Calculated properties

Q: What does LDA (VWN) give for Bi3SbTe6 in Pm (remark: doubtful: it includes the strain energy of another functional's geometry)?
A: The energy of mixing from Bi2Te3 and Sb2Te3 in the R-3m structure is 1.348 meV/atom.